Simulation summary

RbZnCdBO3Cl2 (R3) | vdW-DF3-opt1 | energy relative to the composition-weighted average of RbZn₂BO₃Cl₂ and RbCd₂BO₃Cl₂ in their R32 forms -1.200 meV atom⁻¹